Relaxed structures from a DFT study of a Si vacancy near the interface of Si4O5N2 on Si(001)

They can include metastable forms and reference structures, such as a clean host or a free molecule. Learned potentials proposed many of the starting structures, and made any amorphous part.

A periodic cell (H6N22O54Si153, charge +2), relaxed in r2SCAN:
235
Lattice="11.5491 0 0 0 11.5491 0 -0.5436 -0.5228 28.8671" pbc="T T T"
O 10.908 7.29 0.157
O 0.399 11.343 0.37
O 3.306 11.324 0.391
Si 10.3 11.417 0.522
Si 9.297 3.843 0.565
O 5.149 6.032 0.633
Si 4.956 11.262 0.644
Si 2.188 3.563 0.667
Si 4.582 7.549 0.68
Si 5.175 3.277 0.831
Si 9.468 7.446 0.995
Si 2.281 7.605 1.051
Si 1.849 11.355 1.175
Si 9.558 1.794 1.851
O 5.553 8.086 1.878
Si 9.554 9.569 1.999
Si 5.468 5.231 2.064
Si 1.8 5.535 2.067
Si 5.478 1.47 2.187
Si 9.389 5.519 2.242
Si 1.835 1.845 2.292
Si 5.544 9.671 2.337
Si 1.834 9.421 2.457
Si 7.584 1.72 3.307
Si 7.4 5.593 3.438
Si 7.628 9.654 3.439
Si 11.346 1.861 3.454
Si 3.653 5.553 3.547
Si 11.403 5.558 3.455
Si 11.337 9.468 3.559
Si 3.689 1.717 3.693
Si 3.71 9.581 3.814
Si 7.506 7.6 4.743
Si 7.5 3.655 4.784
Si 7.591 -0.066 4.876
Si 11.37 3.712 4.91
Si 3.709 7.503 4.935
Si 11.36 7.496 4.859
Si 11.362 11.451 4.856
Si 3.694 3.691 4.982
Si 3.646 11.45 5.161
Si 9.413 3.707 6.218
Si 1.736 7.527 6.236
Si 9.408 7.529 6.182
Si 5.658 7.551 6.236
Si 5.689 -0.084 6.313
Si 9.474 -0.097 6.266
Si 1.733 3.683 6.292
Si 5.65 3.68 6.269
Si 1.647 11.417 6.353
Si 9.469 1.812 7.642
Si 1.725 5.63 7.645
Si 5.667 5.625 7.622
Si 9.42 5.632 7.605
Si 1.649 9.426 7.647
Si 5.607 9.486 7.599
Si 9.432 9.469 7.566
Si 1.731 1.79 7.687
Si 5.702 1.821 7.709
Si 3.698 5.633 8.95
Si 3.631 9.49 8.913
Si 3.713 1.756 8.964
Si 11.367 1.766 9.031
Si 11.337 5.61 9.014
Si 7.551 5.655 9.041
Si 11.271 9.374 9.049
Si 7.524 9.531 8.95
Si 7.628 1.885 9.11
Si 3.667 -0.168 10.319
Si 3.783 3.684 10.288
Si 3.565 7.585 10.287
Si 7.441 7.632 10.322
Si -0.172 11.348 10.342
Si 7.534 -0.116 10.354
Si -0.107 3.682 10.383
Si 7.748 3.829 10.54
Si 11.163 7.451 10.508
Si 1.871 3.615 11.644
Si 5.493 7.7 11.626
Si 1.76 -0.206 11.71
Si 9.464 -0.164 11.688
Si 5.577 -0.137 11.687
Si 5.69 3.738 11.68
Si 1.659 7.512 11.704
Si 9.768 3.832 12.03
Si 9.12 7.461 11.95
Si 5.563 5.746 12.881
Si 5.603 1.794 13.024
Si 1.76 5.529 12.967
Si 1.777 1.717 13.071
Si 9.525 1.728 13.085
Si 1.77 9.427 13.097
Si 9.386 9.515 13.113
Si 5.591 9.555 13.131
Si 7.76 6.085 13.73
Si 11.177 5.126 13.975
Si 3.697 5.679 14.323
Si 3.706 1.801 14.427
Si 7.545 1.812 14.357
Si -0.203 9.316 14.399
Si -0.142 1.577 14.481
Si 3.683 9.467 14.527
Si 7.528 9.732 14.552
Si 7.508 4.059 15.029
Si -0.227 7.144 15.322
Si 7.533 7.616 15.52
Si 3.666 3.792 15.716
Si 3.734 -0.101 15.808
Si -0.225 3.535 15.783
Si -0.173 11.191 15.84
Si 3.705 7.487 15.856
Si 7.627 0.083 16.059
Si 5.727 4.5 16.622
Si 9.099 3.851 16.67
Si 9.461 7.052 16.731
Si 1.632 6.83 16.84
Si 5.786 6.831 16.877
Si 1.749 0.153 17.023
H 1.662 1.648 16.982
Si 1.736 4.341 17.034
Si 5.575 -0.012 17.294
N 9.273 5.402 17.374
Si 9.68 -0.041 17.485
O 8.284 2.72 17.607
O 1.294 7.838 18.108
O 6.136 3.986 18.159
O 5.381 10.133 18.176
N 5.615 1.385 18.383
O 6.322 6.973 18.422
N 9.765 7.621 18.354
O 9.438 10.228 18.444
O 10.234 1.121 18.527
Si 6.909 2.599 18.507
O 1.974 3.679 18.517
Si 9.688 5.993 18.914
Si 1.848 -0.06 19.35
O 11.114 5.42 19.418
O 3.383 8.672 19.42
Si 9.374 8.917 19.39
Si 4.416 9.933 19.5
N 3.564 -0.103 19.59
Si 1.773 8.365 19.574
Si 4.53 1.335 19.769
Si 7.124 7.05 19.84
N 1.046 1.473 19.936
Si 10.871 1.31 20.036
O 7.436 2.307 20.002
Si 1.916 3.03 20.015
N 7.788 8.646 19.983
N 1.171 9.976 19.999
N 8.477 5.923 20.091
N 3.476 2.527 20.558
O 1.345 7.093 20.572
O 7.536 -0.314 20.741
O 10.372 9.001 20.719
Si 0.432 5.7 20.773
O 5.389 9.666 20.763
O 10.602 -0.027 20.894
O 10.17 2.499 20.89
O 1.313 4.295 20.936
H 6.104 6.805 20.86
Si 6.995 9.733 21.03
Si 7.065 1.19 21.158
Si -0.102 10.168 21.152
N 5.387 1.187 21.299
Si 9.006 5.657 21.706
N 10.747 5.887 22
H 2.945 0.504 22.072
Si 3.903 1.612 22.061
Si 9.259 2.681 22.246
O 8.627 4.163 22.192
O 8.006 1.653 22.383
O 8.077 6.701 22.529
O 7.296 9.274 22.569
O 0.558 10.342 22.637
Si 7.217 7.826 23.301
O 5.629 7.439 23.371
O 3.97 2.036 23.637
O 10.146 2.463 23.57
H 1.257 4.749 23.728
Si 10.952 6.176 23.697
O 10.787 7.76 24.058
Si 1.009 10.881 24.132
H 7.049 4.396 24.334
N 0.847 5.473 24.305
O 2.512 -0.064 24.357
O 9.634 5.548 24.436
O 3.221 8.103 24.352
O 0.038 0.544 24.57
Si 4.701 7.523 24.695
Si 3.582 1.037 24.907
Si 10.492 1.667 24.93
N 7.826 7.761 24.908
N 0.875 9.49 25.122
N 7.099 4.959 25.172
Si 8.376 6.096 25.303
Si 10.901 8.76 25.337
O 4.908 0.268 25.439
O 4.592 6.039 25.387
O 9.783 9.918 25.45
O 9.223 0.931 25.625
Si 2.188 8.506 25.556
N 5.373 8.629 25.838
O 11.045 2.765 25.974
Si 1.336 5.553 25.96
Si 7.058 8.841 26.034
N 7.274 10.565 26.047
O 3.03 1.954 26.127
Si 5.725 5.155 26.173
O 1.804 7.078 26.23
Si 8.905 11.025 26.257
O 2.461 4.47 26.402
Si 5.93 -0.072 26.666
O 10.882 7.912 26.713
O 2.946 9.375 26.684
N 5.087 3.683 26.811
N 8.86 6.16 26.934
Si 3.393 3.289 27.005
N -0.007 5.25 27.009
Si 4.448 9.109 27.187
O 6.489 1.307 27.321
Si -0.406 3.609 27.339
O 6.283 6.035 27.434
Si 10.45 6.511 27.414
O 7.457 8.386 27.553
Si 6.065 2.758 27.937
Si 7.621 6.8 27.939
N 5.09 10.552 27.905
O 9.241 11.017 27.859
O 0.683 2.837 28.248
O 9.848 3.571 28.281
O 4.386 7.91 28.259
O 7.396 3.457 28.536
H 1.19 7.344 28.577
N 3.173 2.984 28.738

A periodic cell (H6N22O54Si153, charge -1, net moment 1 μB), relaxed in r2SCAN:
235
Lattice="11.5491 0 0 0 11.5491 0 -0.5436 -0.5228 28.8671" pbc="T T T"
O 10.912 7.311 0.16
O 0.405 11.377 0.322
O 3.306 11.351 0.343
Si 10.309 11.438 0.524
Si 9.304 3.857 0.576
O 5.153 6.067 0.627
Si 4.95 11.279 0.646
Si 2.197 3.591 0.676
Si 4.575 7.577 0.693
Si 5.191 3.311 0.845
Si 9.476 7.473 1.016
Si 2.278 7.639 1.065
Si 1.852 11.388 1.151
Si 9.568 1.813 1.834
O 5.547 8.119 1.884
Si 9.563 9.606 1.991
Si 5.474 5.262 2.065
Si 1.803 5.561 2.052
Si 5.489 1.487 2.159
Si 9.39 5.537 2.236
Si 1.843 1.864 2.263
Si 5.538 9.712 2.331
Si 1.833 9.479 2.439
Si 7.591 1.756 3.292
Si 11.357 1.896 3.442
Si 7.403 5.63 3.438
Si 7.628 9.694 3.431
Si 3.658 5.592 3.544
Si 11.408 5.59 3.454
Si 11.342 9.501 3.561
Si 3.704 1.761 3.663
Si 3.703 9.638 3.81
Si 7.511 7.639 4.729
Si 11.363 -0.049 4.837
Si 7.509 3.683 4.771
Si 11.359 7.532 4.841
Si 7.598 -0.018 4.866
Si 11.38 3.738 4.894
Si 3.709 7.557 4.901
Si 3.707 3.712 4.958
Si 3.653 -0.021 5.141
Si 9.422 3.745 6.212
Si 1.743 7.572 6.209
Si 5.653 7.591 6.209
Si 9.414 7.564 6.173
Si 1.653 -0.036 6.332
Si 5.694 -0.039 6.305
Si 9.483 -0.034 6.263
Si 1.747 3.712 6.275
Si 5.658 3.701 6.257
Si 9.451 9.523 7.534
Si 1.752 5.662 7.596
Si 5.663 5.658 7.575
Si 9.427 5.669 7.596
Si 1.713 9.514 7.557
Si 5.629 9.522 7.572
Si 1.674 1.861 7.728
Si 5.702 1.852 7.718
Si 9.464 1.87 7.666
Si 3.689 1.779 8.948
Si 3.708 5.648 8.926
Si 3.657 9.51 8.888
Si 11.364 9.54 8.925
Si 7.544 9.551 8.929
Si -0.166 5.657 8.962
Si 7.527 5.656 8.993
Si 7.624 1.942 9.144
Si 11.307 1.95 9.143
Si 3.667 -0.156 10.297
Si -0.177 -0.109 10.334
Si 7.541 -0.105 10.346
Si 3.704 3.693 10.274
Si -0.168 7.623 10.267
Si 3.667 7.603 10.267
Si 7.536 7.625 10.27
Si 7.699 3.901 10.576
Si 11.247 3.901 10.565
Si 1.79 3.677 11.629
Si 5.611 3.706 11.632
Si 9.465 7.4 11.596
Si 5.594 7.644 11.616
Si 1.767 -0.178 11.696
Si 5.574 -0.164 11.673
Si 1.749 7.544 11.657
Si 9.464 11.293 11.697
Si 9.482 5.049 12.232
Si 5.543 5.681 12.873
Si 1.754 1.755 13.044
Si 5.568 1.758 13.008
Si 1.76 5.57 12.981
Si 9.456 9.335 13.046
Si 9.445 1.596 13.125
Si 1.805 9.441 13.078
Si 5.623 9.504 13.105
Si 7.662 5.609 13.812
Si 11.213 5.284 14.042
Si 3.696 5.665 14.32
Si -0.163 1.64 14.439
Si 7.473 1.658 14.389
Si 3.677 1.79 14.422
Si -0.157 9.326 14.386
Si 3.718 9.434 14.519
Si 7.575 9.531 14.491
Si 7.347 3.818 15.228
Si -0.163 7.207 15.411
Si 7.58 7.388 15.435
Si 3.61 3.775 15.732
Si 3.74 -0.125 15.801
Si -0.271 3.571 15.777
Si -0.178 11.227 15.797
Si 3.742 7.454 15.874
Si 7.621 -0.099 16.047
Si 9.068 3.796 16.711
Si 5.636 4.395 16.747
Si 9.486 7.006 16.726
Si 5.819 6.737 16.858
Si 1.669 6.82 16.869
Si 1.748 0.126 17.009
H 1.696 1.624 17.025
Si 1.691 4.325 17.033
Si 5.58 -0.093 17.297
N 9.281 5.359 17.397
Si 9.686 -0.087 17.459
O 8.3 2.695 17.748
O 1.327 7.799 18.17
O 5.348 10.062 18.199
O 6.05 3.91 18.305
N 5.65 1.293 18.425
O 6.365 6.947 18.406
N 9.758 7.581 18.373
O 10.239 1.071 18.525
O 1.952 3.666 18.533
O 9.493 10.191 18.455
Si 6.9 2.554 18.578
Si 9.689 5.955 18.918
Si 1.839 -0.096 19.341
Si 9.392 8.883 19.392
O 11.113 5.39 19.451
O 3.391 8.62 19.521
Si 4.411 9.889 19.534
N 3.553 -0.15 19.621
Si 1.779 8.327 19.627
Si 4.535 1.275 19.782
Si 7.141 7.028 19.826
N 1.038 1.441 19.947
Si 10.861 1.275 20.027
Si 1.91 2.998 20.011
N 7.801 8.629 19.992
N 1.172 9.944 20.025
O 7.398 2.291 20.093
N 8.481 5.893 20.109
N 3.476 2.487 20.556
O 1.343 7.058 20.635
O 10.373 8.971 20.744
O 7.543 -0.335 20.783
Si 0.432 5.662 20.798
H 6.117 6.796 20.849
O 5.402 9.646 20.793
O 10.595 -0.053 20.907
O 10.146 2.457 20.891
O 1.314 4.255 20.964
Si 7.009 9.706 21.04
Si 7.043 1.155 21.216
Si -0.105 10.147 21.162
N 5.363 1.127 21.341
Si 9.002 5.625 21.716
N 10.741 5.852 22.022
H 2.895 0.498 22.091
Si 3.874 1.587 22.064
O 8.623 4.132 22.212
Si 9.249 2.646 22.252
O 7.996 1.619 22.439
O 8.075 6.664 22.553
O 7.315 9.248 22.581
O 0.551 10.343 22.653
Si 7.223 7.803 23.31
O 5.631 7.428 23.376
O 3.942 2.038 23.636
O 10.161 2.444 23.565
H 1.262 4.752 23.733
Si 10.949 6.165 23.709
O 10.786 7.754 24.056
Si 1.01 10.88 24.143
H 7.061 4.394 24.344
N 0.852 5.475 24.311
O 3.225 8.1 24.349
O 2.514 -0.07 24.376
O 9.64 5.542 24.462
O 0.051 0.546 24.595
Si 4.706 7.523 24.701
Si 3.581 1.043 24.915
Si 10.496 1.669 24.938
N 7.828 7.756 24.916
N 0.876 9.484 25.123
N 7.103 4.961 25.18
Si 8.379 6.094 25.323
Si 10.9 8.757 25.335
O 4.917 0.28 25.426
O 4.597 6.04 25.39
O 9.786 9.919 25.441
O 9.224 0.929 25.618
Si 2.194 8.507 25.557
N 5.375 8.634 25.834
O 11.035 2.778 25.975
Si 1.342 5.555 25.967
Si 7.059 8.845 26.034
N 7.274 10.569 26.034
O 3.036 1.96 26.135
Si 5.73 5.157 26.183
O 1.812 7.08 26.229
Si 8.905 11.024 26.26
O 2.47 4.471 26.389
Si 5.931 -0.064 26.666
O 10.883 7.91 26.707
O 2.955 9.384 26.67
N 5.094 3.686 26.806
N 8.864 6.166 26.949
Si 3.399 3.297 27.022
N -0.002 5.258 27.01
Si 4.453 9.119 27.191
O 6.487 1.317 27.311
Si -0.394 3.616 27.349
O 6.292 6.049 27.43
Si 10.455 6.516 27.427
O 7.46 8.395 27.55
Si 6.074 2.769 27.948
N 5.095 10.56 27.894
O 9.235 11.018 27.851
Si 7.627 6.811 27.959
O 0.717 2.851 28.226
O 4.387 7.914 28.25
O 9.87 3.586 28.294
O 7.424 3.466 28.5
H 1.204 7.372 28.581
N 3.187 3.012 28.739

A periodic cell (H6N22O54Si153, charge +2), relaxed in HSE06:
235
Lattice="11.5491 0 0 0 11.5491 0 -0.5436 -0.5228 28.8671" pbc="T T T"
O 10.898 7.275 0.166
O 0.374 11.341 0.349
O 3.281 11.31 0.364
Si 10.283 11.411 0.525
Si 9.285 3.825 0.579
O 5.138 6.026 0.637
Si 4.921 11.238 0.643
Si 2.178 3.558 0.671
Si 4.556 7.534 0.695
Si 5.154 3.276 0.839
Si 9.456 7.435 0.997
Si 2.256 7.581 1.05
Si 1.826 11.342 1.153
Si 9.545 1.777 1.84
O 5.501 8.063 1.915
Si 9.537 9.564 1.976
Si 5.444 5.222 2.065
Si 1.781 5.518 2.053
Si 5.446 1.448 2.166
Si 9.366 5.507 2.233
Si 1.822 1.822 2.259
Si 5.503 9.66 2.326
Si 1.799 9.416 2.416
Si 7.559 1.703 3.28
Si 11.335 1.846 3.438
Si 11.383 5.548 3.443
Si 7.377 5.585 3.429
Si 7.6 9.636 3.407
Si 3.625 5.551 3.54
Si 11.313 9.443 3.54
Si 3.662 1.704 3.679
Si 3.659 9.566 3.792
Si 7.473 3.632 4.745
Si 7.477 7.592 4.714
Si 7.562 -0.084 4.84
Si 11.332 7.483 4.83
Si 11.339 11.435 4.812
Si 3.668 3.675 4.949
Si 11.353 3.694 4.876
Si 3.671 7.503 4.906
Si 3.596 11.437 5.129
Si 9.382 7.517 6.149
Si 5.625 3.662 6.231
Si 9.388 3.689 6.172
Si 1.702 7.518 6.213
Si 5.624 7.54 6.197
Si 9.456 11.418 6.222
Si 1.707 3.676 6.266
Si 1.598 11.394 6.335
Si 5.648 11.407 6.256
Si 9.387 5.614 7.549
Si 9.418 9.447 7.54
Si 5.615 1.765 7.615
Si 9.437 1.787 7.581
Si 1.709 5.621 7.609
Si 5.621 5.614 7.564
Si 1.633 9.412 7.619
Si 5.591 9.454 7.574
Si 1.701 1.783 7.652
Si 3.673 1.739 8.934
Si 3.671 5.627 8.924
Si 3.619 9.479 8.881
Si 7.519 9.472 8.93
Si 7.543 1.742 8.968
Si 11.319 1.734 8.992
Si 7.509 5.644 8.956
Si 11.304 5.624 8.951
Si 11.262 9.366 9.022
Si 3.658 -0.183 10.285
Si 7.511 -0.178 10.331
Si -0.142 3.716 10.322
Si 3.698 3.672 10.254
Si 7.496 3.716 10.298
Si 3.59 7.585 10.255
Si 7.457 7.572 10.317
Si -0.178 11.335 10.327
Si 11.195 7.44 10.474
Si 9.448 3.371 11.506
Si 1.807 3.613 11.642
Si 5.507 7.678 11.61
Si 1.769 -0.196 11.68
Si 5.56 -0.163 11.666
Si 5.59 3.69 11.655
Si 1.69 7.553 11.669
Si 9.454 11.312 11.656
Si 9.189 7.406 11.915
Si 5.653 5.721 12.84
Si 1.882 5.572 12.907
Si 5.587 1.757 13.009
Si 1.78 1.72 13.055
Si 9.471 1.659 13.085
Si 1.805 9.454 13.083
Si 5.614 9.534 13.118
Si 9.405 9.458 13.114
Si 7.854 6.003 13.694
Si 3.798 5.681 14.322
Si -0.135 1.664 14.432
Si 3.705 1.799 14.422
Si 7.508 1.78 14.362
Si 0.14 5.404 14.439
Si -0.151 9.437 14.382
Si 3.712 9.48 14.52
Si 7.548 9.705 14.538
Si 7.569 4.025 15.037
Si -0.126 7.39 15.51
Si 7.61 7.57 15.472
Si 3.717 3.795 15.71
Si -0.177 -0.25 15.828
Si 3.735 -0.092 15.817
Si 3.783 7.497 15.845
Si -0.188 3.541 15.86
Si 7.628 0.06 16.072
Si 5.777 4.496 16.609
Si 9.123 3.883 16.7
Si 9.493 7.081 16.772
Si 5.864 6.821 16.854
Si 1.753 6.864 16.927
Si 1.754 0.197 17.026
H 1.706 1.699 16.973
Si 1.828 4.364 17.07
Si 5.573 -0.001 17.306
N 9.326 5.43 17.396
Si 9.685 -0.014 17.489
O 8.312 2.733 17.612
O 6.165 3.986 18.148
O 1.404 7.841 18.192
O 5.382 10.15 18.191
N 5.63 1.401 18.382
O 6.41 6.997 18.385
N 9.77 7.647 18.386
O 9.47 10.24 18.429
O 10.255 1.137 18.532
Si 6.934 2.602 18.509
O 2.037 3.703 18.544
Si 9.722 6.022 18.945
Si 1.864 -0.031 19.365
O 11.157 5.476 19.443
Si 9.392 8.953 19.408
O 3.431 8.697 19.51
Si 4.443 9.97 19.534
N 3.58 -0.071 19.583
Si 1.829 8.392 19.664
Si 4.551 1.361 19.776
Si 7.163 7.075 19.835
N 1.065 1.505 19.937
Si 10.89 1.334 20.041
O 7.459 2.306 19.997
Si 1.943 3.053 20.043
N 7.808 8.677 19.998
N 1.207 10.004 20.031
N 8.503 5.94 20.105
N 3.497 2.539 20.579
O 1.375 7.123 20.646
O 10.396 9.038 20.722
O 7.572 -0.298 20.776
Si 0.455 5.73 20.814
H 6.108 6.828 20.819
O 5.421 9.724 20.788
O 10.633 -0.004 20.889
O 10.184 2.51 20.9
O 1.333 4.32 20.949
Si 7.022 9.754 21.061
Si 7.086 1.205 21.166
Si -0.079 10.197 21.171
N 5.41 1.206 21.293
Si 9.018 5.674 21.727
N 10.756 5.908 22.018
H 2.984 0.49 22.067
Si 3.928 1.611 22.073
O 8.652 4.174 22.192
Si 9.276 2.692 22.259
O 8.011 1.683 22.39
O 8.063 6.713 22.518
O 7.307 9.276 22.588
O 0.558 10.365 22.656
Si 7.208 7.826 23.313
O 5.622 7.449 23.368
O 3.99 2.03 23.642
O 10.157 2.449 23.576
Si 10.951 6.18 23.722
H 1.178 4.675 23.768
O 10.798 7.756 24.093
Si 1.007 10.89 24.158
N 0.836 5.455 24.313
O 2.505 -0.044 24.351
H 7.062 4.372 24.351
O 9.613 5.556 24.417
O 3.221 8.089 24.353
O 0.034 0.544 24.601
Si 4.7 7.512 24.7
Si 3.586 1.038 24.914
Si 10.478 1.658 24.949
N 7.813 7.753 24.913
N 0.879 9.49 25.131
N 7.1 4.951 25.177
Si 8.367 6.094 25.309
O 4.896 0.25 25.442
O 4.604 6.026 25.378
Si 10.907 8.761 25.368
O 9.78 9.907 25.475
O 9.206 0.912 25.616
Si 2.188 8.492 25.555
N 5.365 8.611 25.848
O 11.005 2.764 25.99
Si 1.327 5.539 25.968
Si 7.046 8.831 26.044
O 3.036 1.962 26.121
N 7.259 10.553 26.051
Si 5.728 5.143 26.178
O 1.787 7.066 26.213
Si 8.889 11.015 26.27
O 2.457 4.465 26.4
Si 5.91 -0.09 26.677
O 10.891 7.911 26.738
O 2.945 9.345 26.687
N 5.085 3.678 26.819
N 8.865 6.165 26.93
Si 3.39 3.29 27.015
N -0.016 5.242 27.014
Si 4.442 9.086 27.201
O 6.452 1.292 27.326
Si -0.422 3.605 27.357
O 6.29 6.024 27.432
Si 10.451 6.507 27.426
O 7.451 8.375 27.555
Si 6.049 2.745 27.949
Si 7.623 6.792 27.938
N 5.077 10.53 27.91
O 9.21 11.022 27.866
O 0.675 2.835 28.248
O 9.842 3.576 28.305
O 4.381 7.899 28.282
O 7.391 3.42 28.54
H 1.187 7.3 28.566
N 3.161 2.985 28.735

A periodic cell (H6N22O54Si153), relaxed in HSE06:
235
Lattice="11.5491 0 0 0 11.5491 0 -0.5436 -0.5228 28.8671" pbc="T T T"
O 10.914 7.278 0.153
O 0.398 11.345 0.369
O 3.299 11.312 0.379
Si 9.304 3.825 0.582
O 5.147 6.039 0.649
Si 10.304 11.413 0.55
Si 2.193 3.573 0.687
Si 4.577 7.55 0.711
Si 4.941 11.247 0.663
Si 5.164 3.288 0.854
Si 9.481 7.444 1.004
Si 2.281 7.604 1.093
Si 1.848 11.354 1.183
Si 9.567 1.786 1.858
O 5.552 8.083 1.899
Si 9.568 9.567 2.003
Si 5.463 5.235 2.081
Si 1.808 5.531 2.082
Si 5.465 1.463 2.181
Si 9.392 5.513 2.237
Si 1.845 1.839 2.281
Si 5.539 9.672 2.344
Si 1.835 9.439 2.467
Si 7.58 1.718 3.306
Si 7.404 5.593 3.444
Si 7.63 9.647 3.438
Si 11.355 1.862 3.462
Si 11.404 5.56 3.467
Si 3.656 5.562 3.57
Si 11.341 9.458 3.578
Si 3.686 1.72 3.705
Si 3.714 9.581 3.829
Si 7.509 7.597 4.743
Si 7.503 3.648 4.779
Si 11.361 11.457 4.847
Si 7.593 -0.069 4.87
Si 11.375 3.709 4.906
Si 3.708 7.511 4.947
Si 11.356 7.493 4.863
Si 3.701 3.69 4.986
Si 3.644 -0.092 5.166
Si 9.415 3.706 6.217
Si 1.73 7.525 6.247
Si 5.665 7.55 6.243
Si 9.409 7.523 6.188
Si 5.694 -0.088 6.313
Si 9.479 -0.099 6.263
Si 1.734 3.688 6.296
Si 5.659 3.681 6.274
Si 1.638 11.415 6.354
Si 9.474 1.811 7.639
Si 1.728 5.629 7.649
Si 5.677 5.623 7.625
Si 9.419 5.629 7.606
Si 1.635 9.429 7.64
Si 5.607 9.485 7.597
Si 9.431 9.468 7.564
Si 1.735 1.791 7.68
Si 5.714 1.817 7.705
Si 3.703 5.633 8.949
Si 3.621 9.493 8.897
Si 3.722 1.755 8.952
Si 11.373 1.762 9.03
Si 11.335 5.604 9.017
Si 7.56 5.657 9.049
Si 7.526 9.534 8.95
Si 7.639 1.89 9.115
Si 11.265 9.368 9.055
Si 3.668 -0.171 10.305
Si 3.8 3.677 10.277
Si 3.559 7.596 10.269
Si 7.443 7.638 10.324
Si -0.171 11.345 10.341
Si 7.538 -0.114 10.353
Si -0.1 3.677 10.382
Si 11.154 7.441 10.516
Si 7.763 3.838 10.553
Si 1.892 3.611 11.627
Si 5.475 7.707 11.602
Si 1.77 -0.209 11.701
Si 9.469 -0.162 11.689
Si 5.575 -0.131 11.677
Si 5.698 3.745 11.677
Si 1.66 7.504 11.694
Si 9.787 3.837 12.039
Si 9.111 7.456 11.961
Si 5.577 5.768 12.86
Si 5.613 1.793 13.017
Si 1.766 5.514 12.955
Si 1.782 1.717 13.062
Si 9.534 1.731 13.085
Si 1.767 9.422 13.088
Si 9.384 9.514 13.111
Si 5.595 9.556 13.119
Si 7.745 6.092 13.714
Si 11.195 5.124 13.964
Si 7.548 1.818 14.347
Si 3.71 5.677 14.299
Si 3.715 1.803 14.412
Si -0.198 9.314 14.389
Si -0.13 1.585 14.472
Si 3.685 9.461 14.512
Si 7.526 9.732 14.544
Si 7.543 4.07 15.015
Si -0.235 7.137 15.316
Si 7.54 7.614 15.518
Si 3.686 3.796 15.7
Si 3.736 -0.101 15.791
Si -0.219 3.536 15.782
Si 3.71 7.475 15.837
Si -0.175 11.194 15.828
Si 7.629 0.09 16.052
Si 5.75 4.505 16.59
Si 9.111 3.855 16.657
Si 9.46 7.045 16.716
Si 1.64 6.819 16.811
Si 5.791 6.83 16.861
Si 1.75 0.162 16.998
H 1.668 1.659 16.961
Si 1.753 4.336 17.007
Si 5.573 -0.004 17.276
N 9.274 5.402 17.382
Si 9.679 -0.039 17.464
O 8.29 2.712 17.593
O 6.144 3.981 18.133
O 1.325 7.818 18.099
O 5.381 10.149 18.172
N 9.76 7.624 18.345
N 5.613 1.391 18.372
O 6.324 6.977 18.415
O 9.444 10.231 18.431
O 10.237 1.11 18.527
Si 6.915 2.598 18.481
O 1.982 3.69 18.506
Si 9.689 6.002 18.904
Si 1.851 -0.052 19.323
O 11.11 5.434 19.429
O 3.393 8.683 19.423
Si 9.381 8.923 19.372
Si 4.42 9.947 19.49
N 3.565 -0.093 19.583
Si 1.786 8.364 19.556
Si 4.532 1.343 19.751
Si 7.134 7.061 19.822
N 1.051 1.48 19.92
Si 10.879 1.305 20.023
O 7.434 2.303 19.981
Si 1.918 3.039 19.995
N 7.796 8.658 19.977
N 1.183 9.977 19.98
N 8.485 5.939 20.093
N 3.474 2.529 20.55
O 1.354 7.101 20.569
O 10.383 9.009 20.699
O 7.536 -0.311 20.762
Si 0.438 5.712 20.768
O 5.393 9.678 20.753
O 10.628 -0.028 20.89
O 10.178 2.479 20.899
O 1.318 4.305 20.923
H 6.117 6.823 20.851
Si 6.997 9.734 21.024
Si 7.061 1.199 21.141
Si -0.084 10.166 21.134
N 5.386 1.198 21.281
Si 9.015 5.668 21.701
Si 3.902 1.61 22.044
N 10.756 5.904 22.002
H 2.95 0.497 22.059
Si 9.262 2.676 22.244
O 8.658 4.167 22.181
O 7.991 1.674 22.37
O 8.072 6.694 22.532
O 7.284 9.261 22.561
O 0.572 10.336 22.625
Si 7.209 7.819 23.299
O 5.623 7.433 23.376
O 3.978 2.024 23.623
O 10.125 2.44 23.582
H 1.265 4.769 23.712
Si 10.95 6.181 23.7
O 10.787 7.76 24.072
Si 1.011 10.875 24.123
O 2.504 -0.05 24.349
H 7.058 4.39 24.346
N 0.839 5.467 24.305
O 9.628 5.557 24.426
O 3.228 8.084 24.357
O 0.028 0.527 24.56
Si 4.708 7.512 24.708
Si 3.588 1.039 24.901
Si 10.486 1.648 24.94
N 7.815 7.761 24.905
N 0.883 9.483 25.113
N 7.107 4.959 25.179
Si 8.375 6.103 25.303
O 4.9 0.253 25.437
O 4.611 6.03 25.394
Si 10.91 8.756 25.352
O 9.784 9.902 25.484
O 9.227 0.906 25.638
Si 2.192 8.491 25.556
N 5.369 8.62 25.849
O 11.042 2.741 25.985
Si 1.333 5.538 25.96
Si 7.051 8.837 26.041
O 3.049 1.966 26.114
N 7.268 10.559 26.059
Si 5.74 5.148 26.189
O 1.802 7.063 26.22
Si 8.901 11.01 26.29
O 2.464 4.462 26.39
Si 5.912 -0.085 26.678
O 10.907 7.899 26.717
O 2.948 9.353 26.682
N 5.095 3.683 26.824
N 8.871 6.172 26.925
Si 3.399 3.292 27.018
N -0.012 5.234 26.999
Si 4.444 9.095 27.206
O 6.453 1.3 27.325
Si -0.408 3.594 27.35
O 6.304 6.027 27.441
Si 10.46 6.503 27.417
O 7.459 8.379 27.55
Si 7.639 6.799 27.945
N 5.081 10.538 27.911
O 9.23 11.007 27.883
Si 6.056 2.75 27.963
O 0.687 2.849 28.262
O 9.842 3.56 28.278
O 4.377 7.9 28.275
O 7.403 3.42 28.547
H 1.206 7.322 28.607
N 3.172 2.994 28.737
